Computed values

crystal & symmetry & case & functional & remark & substitution energy [eV] \\
\hline
hexagonal CoMnGe & P63/mmc & Ga_Ge, 1/12 substitution & r2SCAN+rVV10 & doubtful: it includes the strain energy of another functional's geometry & -0.08 \\